First-principles data

amorphous InGaZnO$_4$ with a surface OH density of 6.9 nm⁻², surface Ga atom (bonded to H and 3 O; 1.0 Å below the adsorbate-free surface's top heavy atom) beside reacted B2H6 (split into B2H5 (on O) and H (on Ga)), coverage = 0.86/nm2 / PBEsol ΔSCF on r²SCAN+rVV10 geometries (remark: its lab check passed, but had no case like this; one small patch, and a learned potential made the glass; the surface is metastable, as it has a lower form; its calibration, in a metal, may not carry over; other products may be lower) / Ga 2p3/2 BE (vs. E$_{vac}$ of the adsorbate-free surface, one-point calibration to experiment) 1121.78 eV
bare GaN(10-10), surface Ga atom (bonded to 3 N, and to O of the adsorbate; level with the adsorbate-free surface's top heavy atom) beside reacted acetic acid (split into C2H3O2 (on Ga) and H (on N)), coverage 1.01 per nm² / HSE06 ΔSCF on r²SCAN+rVV10 geometries (remark: its lab check passed, but had no case like this; its calibration, in a metal, may not carry over; other products may be lower) / Ga 2p3/2 BE (vs. E$_{vac}$ of the adsorbate-free surface, one-point calibration to experiment) 1121.85 eV